First-principles data

PBEsol on r²SCAN+rVV10 geometries gives a metal-ferroelectric-metal stack of (111)-oriented Pca2_1 Hf₀.₅Zr₀.₅O₂ and Ir(111) electrodes at zero bias (6 cation planes thick, ordered alloy, fcc Ir strained to fit the film, abrupt single-domain model, polarization counted from cubic fluorite, with 1/2 O added and 1/2 H added for each outermost cation at its top interface, polarized toward the top interface) (remark: the same calculation in HSE06 missed its lab check) an n-type Schottky barrier with polarisation pointing away from the interface of 1.93 eV, an electron barrier Φ_e at the interface with positive bound polarization charge of 2.55 eV, a hole SBH at the interface on the tail side of the polarization vector of 2.10 eV and a hole barrier height for polarization directed toward the interface of 1.48 eV.
LDA on r²SCAN+rVV10 geometries predicts that a wurtzite Al₀.₆₇Sc₀.₃₃N(0001) thin-film capacitor with its top and bottom Mo(110) electrodes shorted together (8 cation planes thick, ordered alloy with zigzag chains of the rarer cation, bcc Mo strained to fit the film, abrupt single-domain model, with Pt in place of the metal of the electrode's first plane at its top interface, polarized away from the top interface) (remark: the same calculation in HSE06 missed its lab check; an electrode reconstructed) has an n-type Schottky barrier with polarisation pointing away from the interface of 1.51 eV, an electron barrier Φ_e at the interface with positive bound polarization charge of 1.01 eV, a hole SBH at the interface on the tail side of the polarization vector of 1.11 eV and a hole barrier height for polarization directed toward the interface of 1.61 eV.
spin-polarized r²SCAN+rVV10 on geometries relaxed without spin predicts that the SrRuO₃(001)/wz-GaN(0001)/SrRuO₃(001) heterostructure in short circuit with RuO₂ electrode termination at both interfaces (N = 8 cation layers, cubic (Pm-3m) perovskite SrRuO₃ electrodes in-plane strained to the film, one domain) (remark: the same calculation in HSE06 missed its lab check; an electrode reconstructed; an interface reacted; in GaN, electron barriers came out too high and hole barriers too low) has an n-type Schottky barrier with polarisation pointing away from the interface of 1.58 eV, an electron barrier Φ_e at the interface with positive bound polarization charge of 0.33 eV, a hole SBH at the interface on the tail side of the polarization vector of 0.75 eV and a hole barrier height for polarization directed toward the interface of 2.00 eV.
LDA on r²SCAN+rVV10 geometries predicts that the short-circuited Co/wz-ZnO/Co heterostructure with all layers (0001)-oriented (N = 8 cation planes, hexagonal close-packed Co strained to the film, sharp interfaces, monodomain) (remark: the same calculation in HSE06 missed its lab check; an electrode reconstructed; carriers spilled into the film in r2SCAN+rVV10, so barriers and fields reflect a pinned band edge, not the interface) has an n-type Schottky barrier with polarisation pointing away from the interface of -0.75 eV, an electron barrier Φ_e at the interface with positive bound polarization charge of -0.03 eV, a hole SBH at the interface on the tail side of the polarization vector of 1.50 eV and a hole barrier height for polarization directed toward the interface of 0.78 eV.
spin-polarized r²SCAN+rVV10 on geometries relaxed without spin predicts that a shorted FeCAP made of (001)-oriented Pca21 Hf₀.₅Zr₀.₅O₂ and (111)-oriented, titanium-terminated TiN electrodes (8 cation planes thick, ordered alloy, rock-salt TiN strained to fit the film, single domain, polarization counted from cubic fluorite, with Si in place of all the outermost cations at its top interface, polarized toward the top interface) (remark: the same calculation in HSE06 missed its lab check; an interface reacted) has an n-type Schottky barrier with polarisation pointing away from the interface of 0.81 eV, an electron barrier Φ_e at the interface with positive bound polarization charge of 0.40 eV, a hole SBH at the interface on the tail side of the polarization vector of 3.78 eV and a hole barrier height for polarization directed toward the interface of 4.18 eV.
r²SCAN+rVV10 gives a shorted FeCAP made of (001)-oriented Pca21 HfO₂ and W(110) electrodes (8 cation planes thick, bcc W strained to fit the film, abrupt single-domain model, polarization counted from cubic fluorite, with 1/2 H added for each outermost cation at its top interface, polarized away from the top interface) (remark: the same calculation in HSE06 missed its lab check) an n-type Schottky barrier with polarisation pointing away from the interface of 2.03 eV, an electron barrier Φ_e at the interface with positive bound polarization charge of 2.35 eV, a hole SBH at the interface on the tail side of the polarization vector of 2.94 eV and a hole barrier height for polarization directed toward the interface of 2.63 eV.
RPBE on r²SCAN+rVV10 geometries gives a shorted capacitor of polar (Pca21) ZrO2 (001) between Mo(110) electrodes (8 cation planes thick, bcc Mo strained to fit the film, abrupt single-domain model, polarization counted from cubic fluorite, with 1/2 H added for each outermost cation at its top interface, polarized toward the top interface) (remark: the same calculation in HSE06 missed its lab check) an n-type Schottky barrier with polarisation pointing away from the interface of 1.23 eV, an electron barrier Φ_e at the interface with positive bound polarization charge of 1.16 eV, a hole SBH at the interface on the tail side of the polarization vector of 2.72 eV and a hole barrier height for polarization directed toward the interface of 2.79 eV.
TASK on r²SCAN+rVV10 geometries gives a shorted capacitor of wurtzite Al0.67Sc0.33N (0001) on Pt(111) and under W-ended WN(0001) (8 cation planes thick, ordered alloy with zigzag chains of the rarer cation, fcc Pt and NiAs-type WN strained to fit the film, abrupt single-domain model, polarized away from the top interface) (remark: the same calculation in HSE06 missed its lab check) an n-type Schottky barrier with polarisation pointing away from the interface of 1.07 eV, an electron barrier Φ_e at the interface with positive bound polarization charge of 2.73 eV, a hole SBH at the interface on the tail side of the polarization vector of 2.98 eV and a hole barrier height for polarization directed toward the interface of 1.33 eV.
TASK on r²SCAN+rVV10 geometries gives the short-circuited MoN/wz-Al₀.₈₆Sc₀.₁₄N/MoN heterostructure (Mo-terminated electrodes, all layers (0001)-oriented) (MoN of NiAs structure type constrained to the film's in-plane cell, ordered alloy 8 cationic layers thick with minority cations along zigzag chains, one domain, sharp interfaces) (remark: the same calculation in HSE06 missed its lab check) an n-type Schottky barrier with polarisation pointing away from the interface of 1.83 eV, an electron barrier Φ_e at the interface with positive bound polarization charge of 2.45 eV, a hole SBH at the interface on the tail side of the polarization vector of 2.74 eV and a hole barrier height for polarization directed toward the interface of 2.11 eV.
RPBE on r²SCAN+rVV10 geometries predicts that a metal-ferroelectric-metal stack of (111)-oriented Pca2_1 Hf₀.₅Zr₀.₅O₂ and Rh(111) electrodes at zero bias (6 cation planes thick, ordered alloy, fcc Rh strained to fit the film, abrupt single-domain model, polarization counted from cubic fluorite, with 1/2 O removed and 1/2 N added for each outermost cation at its top interface, polarized away from the top interface) (remark: the same calculation in HSE06 missed its lab check) has an n-type Schottky barrier with polarisation pointing away from the interface of 1.66 eV, an electron barrier Φ_e at the interface with positive bound polarization charge of 1.96 eV, a hole SBH at the interface on the tail side of the polarization vector of 2.47 eV and a hole barrier height for polarization directed toward the interface of 2.18 eV.
PBEsol with a finer k-mesh on r²SCAN+rVV10 geometries predicts that a wurtzite Al₀.₈₆B₀.₁₄N(0001) film sandwiched between N-terminated TaN(111) electrodes under short-circuit conditions (monodomain film with 8 cation planes, chemically ordered with the minority cation in zigzag chains, lattice mismatch taken up by straining the rocksalt TaN) (remark: the same calculation in HSE06 missed its lab check; an electrode reconstructed; an interface reacted) has an n-type Schottky barrier with polarisation pointing away from the interface of 2.84 eV, an electron barrier Φ_e at the interface with positive bound polarization charge of 3.44 eV, a hole SBH at the interface on the tail side of the polarization vector of 1.65 eV and a hole barrier height for polarization directed toward the interface of 1.06 eV.
PBEsol on r²SCAN+rVV10 geometries gives a wurtzite Al₀.₆₇Sc₀.₃₃N(0001) thin-film capacitor with its top and bottom W(110) electrodes shorted together (8 cation planes thick, ordered alloy with zigzag chains of the rarer cation, bcc W strained to fit the film, abrupt single-domain model, with 1/3 N added for each outermost cation at its top interface, polarized toward the top interface) (remark: the same calculation in HSE06 missed its lab check) an n-type Schottky barrier with polarisation pointing away from the interface of 0.73 eV, an electron barrier Φ_e at the interface with positive bound polarization charge of 1.32 eV, a hole SBH at the interface on the tail side of the polarization vector of 2.13 eV and a hole barrier height for polarization directed toward the interface of 1.54 eV.